Calculated properties

Lu₂Rh₂Sb (space group Immm, orthorhombic), keeping the La₂Rh₂Sb lattice by DFT (PBEsol) => resistivity at 300 K 65.8 μΩ cm
ZrTaNb₄N₆ (space group P-6m2, hexagonal) by DFT (PBEsol) => resistivity at 300 K 24.3 μΩ cm
NiCu₃ (space group I4/mmm, tetragonal) by DFT (PBEsol) => resistivity at 300 K 2.3 μΩ cm [expt.: Cu0.75Ni0.25 (alloy, Fm-3m): resistivity 30.6 μΩ cm (polycrystal, 293 K, annealed, nominal composition)]
BaZnGa (space group P4/nmm) by DFT (PBEsol) => resistivity at 300 K 73.7 μΩ cm
Zr3Ga (space group Pm-3m) by DFT (PBEsol) (remark: doubtful: two programs disagree under PBEsol) => resistivity at 300 K 28.7 μΩ cm
CrB-type YGe by DFT (PBEsol) => resistivity at 300 K 25.2 μΩ cm [expt.: resistivity 79 μΩ cm (298 K)]
WTa2Mo3 (space group Cmm2) by r2SCAN meta-GGA => resistivity at 300 K 7.2 μΩ cm
HfNb₂Mo₃ (space group Cmmm, orthorhombic) by DFT (PBEsol) => resistivity at 300 K 12.2 μΩ cm